GaPSZn (Pmm2, No. 25) was studied in Meep, on r²SCAN with the gap of HSE06, where its WGP ER (λ = 365 nm) equals 4.8 dB and its wire grid polarizer transmission (365 nm) equals 89 %.
Within r²SCAN+rVV10, CdCsHoTe3 (Cmcm, No. 63) (remark: 4f moments left out) is found to have a magnetization M of 0.0 Bohr magnetons per atom.
Within PBEsol, Ho5NiPb3 (P63/mcm, No. 193) (wavelength: 300, thickness: 10) is found to have a lowest principal plasma energy of 1.86 eV, a plasma frequency anisotropy ω_p,mid/ω_p,max along the principal axes of 0.60, a power reflection coefficient at 300 nm of 45 %, a negative of the ratio of the real to the imaginary part of the permittivity at 300 nm of 0.04, a L* colour parameter of 75 and an a* of -1.
Within r²SCAN, the C3N3RhSr3 (10-10) surface (P63/m, No. 176) is found to have an ionization potential (IP) of 2.4 eV.
In the lab, AuCu3 (fcc, Fm-3m) shows a Young's modulus of 114.74 GPa (polycrystal). Within r²SCAN, auricupride (AuCu3) is found to have a modulus of elasticity in shear of 53 GPa and a tensile modulus of 142 GPa.
Within an optimally tuned hybrid (PBE-based), wurtzite-derived zinc silicon nitride is found to have a tuned fraction of short-range exact exchange of 26.0 % and a spread of the Wannier function used for tuning of 1.35 Å².
Ga5Sc2Zn (Pbam, No. 55) was studied in r²SCAN, where its formation energy per atom equals -0.5 eV atom⁻¹.
Within HSE06, Ag2HgS3SeSn (Cm, No. 8) is found to have a maximum phonon frequency ω_max at Γ (HSE06, no NAC) of 337 1/cm.
Within r²SCAN, SrMgGe (Pnma) is found to have a formation energy per atom of -0.6 eV atom⁻¹.
Within the Boltzmann equation for a metal (r²SCAN, scaled by Ziman's formula, with PBEsol's spin-orbit correction), Ti3Ir2In3 (P-62m) is found to have a phonon contribution to the resistivity at 77 K from Ziman's formula with the r2SCAN functional and any spin-orbit coupling (SOC) correction of 8.06 μΩ-cm.
Within HSE06, CaIn2P2 (P63/mmc, No. 194) is found to have a HSE06 birefringence at 248 nm of 0.527 and a n(248 nm, HSE06) of 2.63.
As4Ba3Cu4 (C2/m, No. 12) was studied in Meep, on r²SCAN, where its WGP ER (λ = 365 nm) equals 25.5 dB and its wire grid polarizer transmission (365 nm) equals 66 %.
the CuIn5S8 thiospinel (210) surface was studied in r²SCAN, where its γ_surf equals 0.5 J/m².
Within r²SCAN, Cu2Sc2Zn15 (R-3m, No. 166) is found to have a clean-limit London penetration depth (r2SCAN, with any spin-orbit correction) of 57 nm, an intrinsic coherence length ξ_0 (r²SCAN, SOC-corrected where applicable) of 1078 nm, a λ_ep⟨(ħω)²⟩ in r²SCAN, including any correction for spin–orbit coupling of 109 meV² and a r2SCAN logarithmically averaged phonon energy ħω_log, with the spin-orbit coupling correction if any of 13.1 meV.
Within r²SCAN+rVV10, RbS3Sb (P21, No. 4) is found to have a formation energy per atom of -0.7 eV atom⁻¹.
Within r²SCAN, La2PdAs2 (P63/mmc) is found to have a V/N of 25 Å3/atom.